Computed values

## monoclinic HfO2 (space group P21/c), Y on Hf's site next to interstitial F
PBE0 results
remark: Y_Hf–F_i can rearrange into a lower defect; F_i can rearrange into a lower defect
pairing energy (isolated defects minus complex) for Y(Hf)⁻¹ + F(i)⁻¹ -> (Y(Hf)–F(i))⁻²: 0.24 eV